DFT results

transition-state theory on r2SCAN+rVV10 predicts that the reaction In-O + H2 → In-H + H-O of one molecule with one In-O bond in a-In₂O₃ (one typical reaction site, bond length 2.11 Å, first shell of the attacked In: 5 O, of the leaving O: 4 In at 99°, 117° and 126° to the bond) (remark: not checked against measurements; a learned potential made the glass; other bonds change too; reducing the cations instead may be far more favourable; no tunnelling or back reaction) has a log10 of the pre-exponential factor in s⁻¹ at 25 °C, including the zero-point contribution of 14.8, a log10 of the pre-exponential factor in s⁻¹ at 400 °C, including the zero-point contribution of 13.9 and a log10 of the pre-exponential factor in s⁻¹ at 900 °C, including the zero-point contribution of 13.7. transition-state theory on r2SCAN+rVV10 predicts that the reaction Si-CH3 + H2S → Si-SH + CH4 of one molecule with one Si-CH3 bond in OSG (SiCOH) with one methyl group per Si atom (modeled as Si₂₂C₂₂O₃₃H₆₆) (single typical site: bond length 1.85 Å, Si under attack with 3 O and 1 C neighbors, departing C with 3 H and 1 Si neighbors and angles to the bond of 110°, 111° and 112°) (remark: not checked against measurements; the glass is a bond-switching model; no tunnelling or back reaction) has a log10 of the pre-exponential factor in s⁻¹ at 25 °C, including the zero-point contribution of 12.4, a decadic logarithm of the rate coefficient in s⁻¹ for a molecule in the site neighbouring the bond at 400 °C of -7.8, a base-10 logarithm of the per-bond reaction rate in s⁻¹ under equilibrium with the gas phase (p = 1 bar, T = 400 °C) of -11.9, a log10 of the pre-exponential factor in s⁻¹ at 400 °C, including the zero-point contribution of 12.1, a decadic logarithm of the rate coefficient in s⁻¹ for a molecule in the site neighbouring the bond at 900 °C of 0.6 and a base-10 logarithm of the per-bond reaction rate in s⁻¹ under equilibrium with the gas phase (p = 1 bar, T = 900 °C) of -4.4. transition-state theory on r2SCAN+rVV10 gives the reaction Si-N + H2S → Si-SH + H-N of one molecule with one Si-N bond in a-Si₂N₂O (single representative site, d(Si–N) = 1.75 Å, attacked Si coordination: 1 O + 3 N, leaving N coordination: 3 Si, ∠Si–N–Si = 87° and 134° to the breaking bond) (remark: not checked against measurements; a learned potential made the glass; the attacked bond doesn't fully break; no tunnelling or back reaction) a log10 of the pre-exponential factor in s⁻¹ at 25 °C, including the zero-point contribution of 13.3, a decadic logarithm of the rate coefficient in s⁻¹ for a molecule in the site neighbouring the bond at 400 °C of -15.2, a base-10 logarithm of the per-bond reaction rate in s⁻¹ under equilibrium with the gas phase (p = 1 bar, T = 400 °C) of -24.1, a log10 of the pre-exponential factor in s⁻¹ at 400 °C, including the zero-point contribution of 12.7, a decadic logarithm of the rate coefficient in s⁻¹ for a molecule in the site neighbouring the bond at 900 °C of -3.5 and a base-10 logarithm of the per-bond reaction rate in s⁻¹ under equilibrium with the gas phase (p = 1 bar, T = 900 °C) of -11.8. transition-state theory on r2SCAN+rVV10 predicts that the reaction Si-O + HBr → Si-Br + H-O of one molecule with one Si-O bond in amorphous SiOCN with 11 at.% H (Si₄₀O₄₀N₁₈C₁₀H₁₄ model) (one bond chosen as representative, 1.62 Å long, coordination 3 O + 1 N at the attacked Si and 2 Si at the leaving O, angle at that O 120°) (remark: not checked against measurements; the glass is a bond-switching model; the highest of 2 saddles; the attacked bond doesn't fully break; the search may have missed a lower form; no tunnelling or back reaction) has a log10 of the pre-exponential factor in s⁻¹ at 900 °C, including the zero-point contribution of 12.2. transition-state theory on r2SCAN+rVV10 gives the reaction P-O + HBr → P-Br + H-O of one molecule with one P-O bond in borophosphosilicate glass with three B and two P to 14 Si (modelled as Si28B6P4O75) (at one 1.56 Å bond picked for a low transition state, with the attacked P bonded to 4 O, and the leaving O to 1 B and 1 P at an angle of 110° to the bond) (remark: not checked against measurements; the glass is a bond-switching model; other bonds change too; the highest of 3 saddles; the molecule is no longer intact at the start; rough, as the saddle's unstable mode wasn't resolved; a higher saddle may lie on the way; no tunnelling or back reaction) a log10 of the pre-exponential factor in s⁻¹ at 25 °C, including the zero-point contribution of 10.7, a log10 of the pre-exponential factor in s⁻¹ at 400 °C, including the zero-point contribution of 11.6 and a log10 of the pre-exponential factor in s⁻¹ at 900 °C, including the zero-point contribution of 12.0. transition-state theory on r2SCAN+rVV10 gives the reaction Al-O + NH3 → Al-NH2 + H-O of one molecule with one Al-O bond in a-Al₂SiO₅ (reaction at one typical 1.8 Å bond, where the attacked Al has 4 O ligands and the departing O binds 1 Si and 2 Al at 92° and 138° to that bond) (remark: not checked against measurements; a learned potential made the glass; other bonds change too; rough, as the saddle's unstable mode wasn't resolved; no tunnelling or back reaction) a log10 of the pre-exponential factor in s⁻¹ at 25 °C, including the zero-point contribution of 13.8, a log10 of the pre-exponential factor in s⁻¹ at 400 °C, including the zero-point contribution of 13.3 and a log10 of the pre-exponential factor in s⁻¹ at 900 °C, including the zero-point contribution of 13.1. transition-state theory on r2SCAN+rVV10 gives the reaction Ge-Ge + NH3 → Ge-NH2 + H-Ge of one molecule with one Ge-Ge bond in amorphous GeSe (at one 2.47 Å bond picked as typical, with the attacked Ge bonded to 2 Se and 2 Ge, and the leaving Ge to 2 Se and 2 Ge at angles of 91°, 102° and 151° to the bond) (remark: not checked against measurements; a learned potential made the glass; no tunnelling or back reaction) a log10 of the pre-exponential factor in s⁻¹ at 25 °C, including the zero-point contribution of 14.9, a decadic logarithm of the rate coefficient in s⁻¹ for a molecule in the site neighbouring the bond at 400 °C of -2.8, a base-10 logarithm of the per-bond reaction rate in s⁻¹ under equilibrium with the gas phase (p = 1 bar, T = 400 °C) of -10.4, a log10 of the pre-exponential factor in s⁻¹ at 400 °C, including the zero-point contribution of 13.4, a decadic logarithm of the rate coefficient in s⁻¹ for a molecule in the site neighbouring the bond at 900 °C of 3.6 and a base-10 logarithm of the per-bond reaction rate in s⁻¹ under equilibrium with the gas phase (p = 1 bar, T = 900 °C) of -3.6. transition-state theory on r2SCAN+rVV10 predicts that the reaction Si-C + H2S → Si-SH + H-C of one molecule with one Si-C bond in hydrogenated a-SiC containing 42 atom % H (Si₄₀C₄₄H₆₀ supercell) (single 1.9 Å bond chosen for low E_TS, 4 C around the attacked Si and 4 Si around the leaving C, whose other bonds make 84°, 104° and 136° with this one) (remark: not checked against measurements; the glass is a bond-switching model; rough, as the saddle's unstable mode wasn't resolved; no tunnelling or back reaction) has a log10 of the pre-exponential factor in s⁻¹ at 900 °C, including the zero-point contribution of 12.3. transition-state theory on r2SCAN+rVV10 predicts that the reaction Hf-O + H2 → Hf-H + H-O of one molecule with one Hf-O bond in a-La₂Hf₂O₇ (at one 2.15 Å bond picked for a low transition state and for a low product, with the attacked Hf bonded to 6 O, and the leaving O to 2 Hf and 2 La at angles of 90°, 123° and 126° to the bond) (remark: not checked against measurements; a learned potential made the glass; other bonds change too; no tunnelling or back reaction) has a log10 of the pre-exponential factor in s⁻¹ at 25 °C, including the zero-point contribution of 13.8, a log10 of the pre-exponential factor in s⁻¹ at 400 °C, including the zero-point contribution of 13.3 and a log10 of the pre-exponential factor in s⁻¹ at 900 °C, including the zero-point contribution of 13.1. transition-state theory on r2SCAN+rVV10 predicts that the reaction Si-Si + HCl → Si-Cl + H-Si of one molecule with one Si-Si bond in silicon (amorphous, hydrogenated, 10 at.% H, cell formula H₁₂Si₁₀₈) (chosen typical bond 2.29 Å, attacked Si 1×H + 3×Si, leaving Si 4×Si at 103°, 113°, 123° to the bond) (remark: not checked against measurements; a learned potential made the glass; the attacked bond doesn't fully break; no tunnelling or back reaction) has a log10 of the pre-exponential factor in s⁻¹ at 25 °C, including the zero-point contribution of 14.1, a decadic logarithm of the rate coefficient in s⁻¹ for a molecule in the site neighbouring the bond at 400 °C of 12.0, a log10 of the pre-exponential factor in s⁻¹ at 400 °C, including the zero-point contribution of 13.4, a decadic logarithm of the rate coefficient in s⁻¹ for a molecule in the site neighbouring the bond at 900 °C of 12.4 and a log10 of the pre-exponential factor in s⁻¹ at 900 °C, including the zero-point contribution of 13.2. transition-state theory on r2SCAN+rVV10 gives the reaction Mg-O + NH3 → Mg-NH2 + H-O of one molecule with one Mg-O bond in a-MgSiO₃ (d(Mg–O) = 1.88 Å, bond selected for a low-lying product, attacked Mg 4-fold coordinated by O, leaving O bonded to 1 Si and 2 Mg, angles 118°, 119° to the bond) (remark: not checked against measurements; a learned potential made the glass; other bonds change too; the attacked bond doesn't fully break; no tunnelling or back reaction) a log10 of the pre-exponential factor in s⁻¹ at 25 °C, including the zero-point contribution of 15.1, a log10 of the pre-exponential factor in s⁻¹ at 400 °C, including the zero-point contribution of 13.8 and a log10 of the pre-exponential factor in s⁻¹ at 900 °C, including the zero-point contribution of 13.4. transition-state theory on r2SCAN+rVV10 gives the reaction Si-CH3 + HBr → Si-Br + CH4 of one molecule with one Si-CH3 bond in OSG (SiCOH) with one methyl group per three Si atoms (modeled as Si₃₀C₁₀O₅₅H₃₀) (for one 1.84 Å Si–C bond selected for low transition-state energy, attacked Si coordinated by 3 O and 1 C, leaving C by 3 H and 1 Si, at 111°, 111° and 111° to the breaking bond) (remark: not checked against measurements; the glass is a bond-switching model; no tunnelling or back reaction) a log10 of the pre-exponential factor in s⁻¹ at 25 °C, including the zero-point contribution of 12.1, a decadic logarithm of the rate coefficient in s⁻¹ for a molecule in the site neighbouring the bond at 400 °C of -0.3, a base-10 logarithm of the per-bond reaction rate in s⁻¹ under equilibrium with the gas phase (p = 1 bar, T = 400 °C) of -4.9, a log10 of the pre-exponential factor in s⁻¹ at 400 °C, including the zero-point contribution of 12.5, a decadic logarithm of the rate coefficient in s⁻¹ for a molecule in the site neighbouring the bond at 900 °C of 5.2 and a base-10 logarithm of the per-bond reaction rate in s⁻¹ under equilibrium with the gas phase (p = 1 bar, T = 900 °C) of -0.3. transition-state theory on r2SCAN+rVV10 gives the reaction Si-O + HCl → Si-Cl + H-O of one molecule with one Si-O bond in borosilicate glass (BSG) with 4 B atoms per 15 Si atoms (Si₃₀B₈O₇₂ cell) (local geometry of one site picked for a low-energy final state: 1.63 Å bond from the attacked Si (4 O ligands) to the leaving O (bound to 1 B and 1 Si, 137° apart)) (remark: not checked against measurements; the glass is a bond-switching model; rough, as the saddle's unstable mode wasn't resolved; no tunnelling or back reaction) a log10 of the pre-exponential factor in s⁻¹ at 25 °C, including the zero-point contribution of 12.9, a decadic logarithm of the rate coefficient in s⁻¹ for a molecule in the site neighbouring the bond at 400 °C of 8.8, a base-10 logarithm of the per-bond reaction rate in s⁻¹ under equilibrium with the gas phase (p = 1 bar, T = 400 °C) of -3.4, a log10 of the pre-exponential factor in s⁻¹ at 400 °C, including the zero-point contribution of 12.5, a decadic logarithm of the rate coefficient in s⁻¹ for a molecule in the site neighbouring the bond at 900 °C of 10.2 and a base-10 logarithm of the per-bond reaction rate in s⁻¹ under equilibrium with the gas phase (p = 1 bar, T = 900 °C) of 0.3.